DFT results

| compound | space group | case | method | remark | result |
|---|---|---|---|---|---|
| Pd2YGe2 (100) | I4/mmm | film 8.4 angstroms in thickness | rev-vdW-DF2 | - | average DOS within approximately ±0.2 eV of the Fermi level 0.605 states/eV per atom |
| Sc2Y2La | - | (101) thin film, approximately 12 Å thick, indexed in the ordered unit cell, with Hf on the outermost Sc sites | BEEF-vdW | - | average DOS within approximately ±0.2 eV of the Fermi level 1.670 states/eV per atom |
| LaMg8 | - | (110) thin film, ≈14-Å-thick layer, film plane {100} in the underlying cubic frame | HSE06 hybrid DFT | - | average DOS within approximately ±0.2 eV of the Fermi level 0.518 states/eV per atom |
| Pt2RhTi3 | P4/mmm | - | DFT (PBEsol) | - | average DOS within approximately ±0.2 eV of the Fermi level 1.084 states/eV per atom; modulus of rigidity (Hill average) 76.34 GPa; E_Hill 204.8 GPa; elastic stiffness coefficient c11 326.1 GPa; elastic stiffness coefficient c12 145.4 GPa; elastic stiffness coefficient c13 162.8 GPa |
| Ag2RhZr (100) | I4/mmm | film 7.6 angstroms in thickness | HSEsol | - | average DOS within approximately ±0.2 eV of the Fermi level 0.353 states/eV per atom |
| NbIr8 | I4/mmm | (100) surface, 8.2 Å film | HSE06 hybrid DFT | - | average DOS within approximately ±0.2 eV of the Fermi level 0.780 states/eV per atom |
| TaW4Mo | P-3m1 | (11-20) surface, 11.2 Å film | MS0 | - | average DOS within approximately ±0.2 eV of the Fermi level 0.586 states/eV per atom |
| Co3Ru2 (001) | Immm | film 12.6 angstroms in thickness | DFT (PBEsol) | - | average DOS within approximately ±0.2 eV of the Fermi level 1.498 states/eV per atom; spin polarization near the Fermi level -16.26 %; maximum site-projected spin moment 1.462 Bohr magnetons |
| RhNbZr2 (110) | P4/mmm | film 9.3 angstroms in thickness | r²SCAN+SOC | - | average DOS within approximately ±0.2 eV of the Fermi level 0.967 states/eV per atom |
| Bi4SnSc5 | I4/m | - | HISS | - | average DOS within approximately ±0.2 eV of the Fermi level 0.214 states/eV per atom |
| CoPtCu | P4mm | (110) surface, 5.7 Å film | WC | - | average DOS within approximately ±0.2 eV of the Fermi level 1.057 states/eV per atom; spin polarization near the Fermi level -49.83 %; maximum site-projected spin moment 2.006 Bohr magnetons |
| BiInNi3 (11-20) | P-6m2 | film 6.4 angstroms in thickness | DFT-LDA | - | average DOS within approximately ±0.2 eV of the Fermi level 0.890 states/eV per atom |
| Au3Sc (001) | Pmmn | film 10.0 angstroms in thickness | r2SCAN meta-GGA | - | average DOS within approximately ±0.2 eV of the Fermi level 0.430 states/eV per atom |
| FeCo2B | - | (010) film, about 10 Å thick, with Ni for the outermost Co | HSEsol | - | average DOS within approximately ±0.2 eV of the Fermi level 0.199 states/eV per atom; spin polarization near the Fermi level 18.73 %; maximum site-projected spin moment 3.151 Bohr magnetons |
| GaCuLa (10-10) | P-62m | film 18.2 angstroms in thickness | HSE06 hybrid DFT | - | average DOS within approximately ±0.2 eV of the Fermi level 0.584 states/eV per atom |
| Ti3Te | Pm-3m | (111) surface, 7.1 Å film | r2SCAN meta-GGA | - | average DOS within approximately ±0.2 eV of the Fermi level 1.453 states/eV per atom |
| MgRhCuSn | F-43m | (110) surface, 4.4 Å film | vdW-DF-cx | doubtful | average DOS within approximately ±0.2 eV of the Fermi level 0.587 states/eV per atom |
| PdPt2 (110) | I4/mmm | film 9.8 angstroms in thickness | DFT (PBEsol) | - | average DOS within approximately ±0.2 eV of the Fermi level 1.803 states/eV per atom |
| Hf2ZrTiTe8 | C2/m | sheet, 1 layer | rVV10 | - | average DOS within approximately ±0.2 eV of the Fermi level 0.338 states/eV per atom |
| ScZn2 | P63/mmc | (10-10) surface, 4.5 Å film | r2SCAN meta-GGA | - | average DOS within approximately ±0.2 eV of the Fermi level 0.889 states/eV per atom |
| Si4C3Sn (11-20) | R3m | film 8.3 angstroms in thickness | r2SCAN meta-GGA | - | average DOS within approximately ±0.2 eV of the Fermi level 0.206 states/eV per atom |
| NiCoFe2 (11-20) | R3m | film 6.2 angstroms in thickness | r²SCAN+rVV10 | doubtful: the cells may differ in a second way, such as a distortion that only some of them made, so their differences needn't come from the stated change | average DOS within approximately ±0.2 eV of the Fermi level 0.668 states/eV per atom; spin polarization near the Fermi level -62.13 % |
| Ti2MgC (11-20) | R3m | film 6.1 angstroms in thickness | DFT (PBEsol) | - | average DOS within approximately ±0.2 eV of the Fermi level 0.866 states/eV per atom |
| Pt2FeTa | I4/mmm | - | HISS | - | average DOS within approximately ±0.2 eV of the Fermi level 0.280 states/eV per atom; spin polarization near the Fermi level -57.74 %; maximum site-projected spin moment 3.272 Bohr magnetons |